First-principles data

* ScSb3Se4Te2, 2D sheet, uniaxially strained in-plane by +3%, normal to a shortest lattice vector, remaining dimensions unchanged: DFT (LDA) (remark: doubtful) CBM depth below vacuum 5.05 eV